Calculated properties

DFT (r2SCAN) gives Sc2Ir3Si5 (space group Ibam) a DOS(E_F) (with SOC) of 0.35 per eV per atom and an atomization energy per atom with SOC of 5.96 eV/atom. DFT (r2SCAN) gives Y8As3PS4 (space group R-3m) an imaginary part of the interband dielectric function at 3 eV of 5.6 and an imaginary part of the interband dielectric function at 5 eV of 7.3.